DFT results

Calculations on F6 Ga1 Sc1 [R$\bar{3}$] with HLE17 yield a calculated band gap of 6.80 eV.

With DFT-r2SCAN, we obtain for GaAl6BN8 [P-4m2] (-1% biaxial strain in the (001) plane) a frequency of the lowest Γ-point optical mode (negative values denote imaginary frequencies) of 195.0 cm⁻¹, a directionally averaged lattice thermal conductivity κ$_L$ at 300 K of 70.49 W/(m K), a 300 K lattice thermal conductivity (LTC) transverse to the c axis of 70.65 W/(m K), a κ$_{ph}$ ∥ c at 300 K of 70.17 W/(m K) and an average lattice thermal conductivity of the isotopically pure crystal at 300 K of 72.55 W/(m K).